Computed values

## monoclinic KAgO₂ in P2₁/c, (010) surface plane, 5.6 Å thick
MACE-MPA-0 (machine-learned potential) results
surface energy: 0.54 J/m²

## tetragonal ordered SrSe₀.₅S₀.₅ in P4/mmm, (110) surface plane, 12.4 Å thick
PBE results
surface energy: 0.35 J/m²

## orthorhombic titanium aluminide in Pmmm, (110) surface plane, 7.1 Å thick
MACE-MPA-0 (machine-learned potential) results
surface energy: 1.30 J/m²

## VCoSi in F-43m, (110) surface, 7.7 Å film
PBE results
surface energy: 2.67 J/m²